DFT results

| Crystal | Space group | System | Theory | Remark | Result |
|---|---|---|---|---|---|
| amorphous Si2N2O with 1.7 NH2, 3.4 OH and 3.4 NH per nm² | - | reaction NH2* + aniline → NHPh* + NH3 (surface group's replacement), computational cell spanning 1.18 nm^2 | transition-state theory on HSE06-D3(BJ)//r2SCAN+rVV10 | not checked against measurements; a higher saddle may lie on the way; its edge-sharing tetrahedra may be unusually reactive; one patch of a glass that a learned potential made | common logarithm of the rate coefficient in s⁻¹ for reaction from the adsorbed state at T = 100 °C -9.5; common logarithm of the rate coefficient in s⁻¹ for reaction from the adsorbed state at T = 200 °C -5.0; common logarithm of the rate coefficient in s⁻¹ for reaction from the adsorbed state at T = 300 °C -2.1; common logarithm of the rate coefficient in s⁻¹ for reaction from the adsorbed state at T = 400 °C -0.1 |
| 78° asymmetrical (1 -3 -1)/(-4 2 -1) grain boundary of RhSi (MnP structure) | - | - | PBEsol | not checked against measurements; a lower structure may exist | grain boundary energy 1.09 J/m² |
| amorphous indium-gallium oxide (1:1 In:Ga) | - | O atom (bonded to 3 In and 1 Ga; 3.15 Å from the defect) at an O vacancy (charge +2; the missing O was bonded to 1 In and 2 Ga; nearest metals Ga at 1.9 Å, In at 2.5 Å, Ga at 2.7 Å, In at 3.4 Å and Ga at 3.5 Å) | LAK on r2SCAN geometries | such values missed their lab check; a learned potential made the glass; includes a lasting rearrangement of the glass; the sign means little, as η is near 1 | ¹⁷O NMR quadrupolar coupling parameter C_Q 2.91 MHz |
| gas-phase dissociative electron attachment e⁻ + CH2C≡CH → CHCCH⁻ + H | - | parent molecule: propargyl radical | CCSD(T)//ωB97X-D3(BJ) | not checked against measurements | thermochemical threshold at 0 K 3.03 eV |
| amorphous Al2O3 surface with an OH density of 7.2 nm⁻² | - | reaction Mo(MeCp)(CO)2(NO) → Mo(MeCp)(CO)(NO)* + CO (Mo(MeCp)(CO)2(NO) = dicarbonyl(methylcyclopentadienyl)(nitrosyl)molybdenum) at a full inhibitor layer of acetic acid (bound by AcOH + OH* → C2H3O2* + H2O; 5.4 per nm²), less one molecule per cell,, in-plane cell area 1.11 nm², pressure of the gas 10 Pa | transition-state theory on r2SCAN+rVV10 | not checked against measurements; one patch of a glass that a learned potential made; the reference layer relaxed to a lower form; the slab has a lower form; with estimated vibrations | log10(net TOF / s⁻¹) at 150 °C, without competing reactions -28.0; log10(net TOF / s⁻¹) at 250 °C, without competing reactions -23.2; log10(net TOF / s⁻¹) at 350 °C, without competing reactions -19.9 |
| chlorine interstitial defect in amorphous In-Ga-Zn oxide of metal composition In:Ga:Zn = 4:2:3 | - | site where the -1 charge state is a chloride anion, Cl coordinated to one Zn at 2.39 Å and two In at 2.78 and 2.82 Å, E_F at the conduction band edge, with respect to 1/2 Cl2 | HSE06 | a learned potential made the glass; not checked against measurements; one site in one model | E^f (q = -1) -1.29 eV |
| zinc-blende Ge0.5Si0.5 | - | barium substitutional on silicon | HSE06 | a charge may not be stable; not converged with the cell's size | (1-/2-) thermodynamic transition level above the valence band edge 0.96 eV; (1-/2-) thermodynamic transition level below the conduction band edge 0.14 eV |
| wurtzite Ga0.75Sc0.25N with Al on 50% of the cation sites | - | stress-free, one quasi-random Al24Sc12Ga12N48 cell, lowest unconstrained path found for polarization reversal in 48 formula units | r2SCAN+rVV10 | - | volume per cation site at the transition state 23.24 Å³; ratio of lattice constants c/a at the transition state 1.553; theoretical band gap (at the transition state) 3.26 eV |
| loss of one H atom from adsorbed BHBr to the Mo(110) surface, leaving BBr* and H* | - | - | rev-vdW-DF2 | this method missed its lab check | E_a from the adsorbed reactant 0.33 eV |
| the reaction H2O* + O* → 2 OH* on Cu(111) | - | - | harmonic transition-state theory on rev-vdW-DF2 | this method missed its lab check on barriers | log10 of the reverse reaction rate per site in s⁻¹ at unit coverages and 300 °C 9.3 |
| bcc Ta(110) / C54 TiSi2(001) junction | - | layers listed bottom to top, 10:4 surface-cell match, strain up to 0.9%, close-packed rows of each crystal rotated 4° from those of the previous one, a < b < c setting | LAK + Landauer transport | the same calculation in r2SCAN missed its lab check on sharp joins of pure metals; an idealized interface | Sharvin-corrected specific resistance 1.60 fΩ m²; R̄ (incident from bottom Ta) 78.3 %; mean electron reflection probability for incidence from the upper TiSi2 34.6 %; specific Landauer conductance (per unit area) 0.3526 ×10¹⁵ S/m² |
| Ir(CH2CHCH2)(CO)_ads on iridium (111) | - | - | rev-vdW-DF2 | - | shortest iridium-iridium bond from adsorbate to surface 2.51 Å; minimum adsorbate–surface C–Ir distance 1.97 Å; d_max(Ir-C) within the adsorbate 2.17 Å; longest C-C bond length in the adsorbate 1.43 Å; d(C–O) in the adsorbate 1.18 Å |
| the gas-phase dissociative ionization e⁻ + IrCl(CO)2 → Ir(CO)2⁺ + Cl + 2 e⁻ | - | - | CCSD(T)//ωB97X-D3(BJ) | not checked against measurements; a ground state's spin is unsure | thermochemical threshold at 0 K 12.37 eV |
| reaction of adsorbed Rh(CH2CHCH2) with adsorbed H to give adsorbed Rh and adsorbed CH3CHCH2 on Al/Rh-terminated RhAl(110) | - | - | optB88-vdW//rev-vdW-DF2 | this method puts whole depositions too far uphill | energy of reaction with all species adsorbed separately 0.34 eV |
| the reaction Mo(cyclo[CCHCHCHCH])* → Mo* + cyclo[CCHCHCHCH]* on Si-terminated Mo3Si(110) | - | - | harmonic transition-state theory on r2SCAN+rVV10//rev-vdW-DF2 | the same calculation in rev-vdW-DF2 missed its lab check on barriers; a much lower path may exist | log10 of the forward rate constant in s⁻¹ at 200 °C -14.4; log10 of the forward rate constant in s⁻¹ at 300 °C -9.4; log10 of the forward rate constant in s⁻¹ at 400 °C -6.0; log10 of the reverse reaction rate per site in s⁻¹ at unit coverages and 300 °C 5.2 |
| decomposition of chemisorbed or physisorbed AlH(CH3)2Cl to surface-bound Al(CH3)2Cl and H on Al/Ir-terminated IrAl(110) | - | - | harmonic transition-state theory on rev-vdW-DF2 | this method missed its lab check on barriers | log10 of the reverse reaction rate per site in s⁻¹ at unit coverages and 300 °C 11.0 |
| dissociative (e,2e) reaction of gas-phase ScF yielding Sc⁺ and atomic F | - | - | r2SCAN-D4//ωB97X-D3(BJ) | not checked against measurements; an electronic state is unsure | thermochemical threshold at 0 K 12.66 eV |
| β-trisilicon tetranitride | P63/m, No. 176 | germanium substitutional on nitrogen, N site type: 3 × Si at mean 1.74 Å, spin polarization 1 μB at q = -2 and 0 μB at q = -3 | HSE06 | it has rearranged away from the named sites; one charge is never the lowest (negative U); such values missed their lab check | PL band width W(0 K) for hole capture by the -3 state 0.78 eV |
| O2 adsorbed on hydroxylated m-ZrO2(-111), 4.5 bridging OH nm⁻² | - | associative (non-dissociative) adsorption at 0.75 nm⁻² | HSE06-D3//r2SCAN+rVV10 | not checked against measurements | binding energy to the surface (negative if bound) -0.17 eV |
| bixbyite yttrium(III) oxide | - | complex of a nitrogen substitutional on oxygen and a missing oxygen atom, charge state -1 | r2SCAN | such values missed their lab check | O 1s E_B(defective) − E_B(pristine) in the initial-state picture for an atom 2.8 Å from the defect centre -0.28 eV; O 1s binding energy shift from the defect-free crystal in the initial-state approximation, for one atom 2.9 Å from the defect centre (lower value of 2 site types at this distance) -0.34 eV; initial-state O 1s core-level binding energy shift relative to the pristine crystal for an atom 2.9 Å from the defect center (higher value of 2 inequivalent site types at that distance) -0.25 eV; O 1s E_B(defective) − E_B(pristine) in the initial-state picture for an atom 3.2 Å from the defect centre -0.33 eV; O 1s E_B(defective) − E_B(pristine) in the initial-state picture for an atom 3.3 Å from the defect centre -0.25 eV; O 1s E_B(defective) − E_B(pristine) in the initial-state picture for an atom 3.8 Å from the defect centre -0.35 eV |
| gas-phase dissociative ionization e⁻ + EtCHO → C2H5 + HCO⁺ + 2 e⁻ | - | parent molecule: propanal | CCSD(T)//ωB97X-D3(BJ) | - | thermochemical threshold at 0 K 11.65 eV |
| α-cristobalite SiO2(101) surface with 4.9 single silanol groups per nm² | - | O atom (in C2H6InO3; bonded to H and O; accepting 2 H bonds from O, donating an H bond to O) of the adsorbed product of the step O-InMe2* + O3 → O-InMe(CH2-OOOH)* (earlier: InMe3 binds at O-H and loses Me as CH4), coverage = 0.61/nm2 | PBEsol ΔSCF on r2SCAN+rVV10 geometries | its lab check passed, but had no case like this; the product may have lower forms | O 1s BE (vs. E_vac of the adsorbate-free surface, one-point calibration to experiment) 538.75 eV; O 1s CLS relative to the substrate component 0.80 eV |
| orthorhombic Hf0.5Zr0.5O2(100) on amorphous SiO2 | - | O atom (bonded to 1 Si at 1.69 Å, 1 Zr at 2.09 Å and 1 Hf at 2.10 Å; 0.1 Å into the orthorhombic Hf0.5Zr0.5O2 from the interface) in a stack | PBEsol ΔSCF on HSE06 geometries | atoms' shifts narrowly missed their lab check; one small model of the interface; the alloy is an ordered stand-in | O 1s core-level shift relative to the mean binding energy inside orthorhombic Hf0.5Zr0.5O2 0.71 eV; initial-state part of the O 1s shift (relative to the mean line inside the orthorhombic Hf0.5Zr0.5O2) 0.09 eV; final-state (screening) part of the O 1s shift (relative to the mean line inside the orthorhombic Hf0.5Zr0.5O2) 0.62 eV |
| 59° asymmetrical (-3 1 7)/(0 0 -1) grain boundary of NiSi (MnP structure) | - | - | PBEsol | not checked against measurements; a lower structure may exist | grain boundary energy 1.19 J/m² |